Calculated properties

We ran a mean-field microkinetic model on optB88-vdW//rev-vdW-DF2 (worse than guessing on published processes) on thermal ALD of Mo on Mo(110) from MoF6, then SiH(CH3)3 (doses: 10 Pa for 2 s then 100 Pa for 10 s, with 5 s purges) (remark: this model missed its lab check; saturation is unsure, as dense layers rebuild the surface; no growth of Mo, with solid C favoured; that may be false, as this functional puts deposition too far uphill) and found that its net Mo growth per cycle at 100 °C is 0.00 atoms/nm², its net Mo growth per cycle at 200 °C is 0.00 atoms/nm², its net Mo growth per cycle at 300 °C is 0.00 atoms/nm² and its net Mo growth per cycle at 400 °C is 0.00 atoms/nm².